With HSE06, we obtain for O on N's site next to a vacancy of N in wurtzite GaN (P63mc) a transition level (+4/+2) above Ev of 0.02 eV, a transition level (+4/+2) below Ec of 3.18 eV, a double donor level (+2/+1) above Ev of 2.47 eV, a double donor level (+2/+1) below Ec of 0.73 eV, a donor level (+1/0) above Ev of 2.53 eV and a donor level (+1/0) below Ec of 0.67 eV.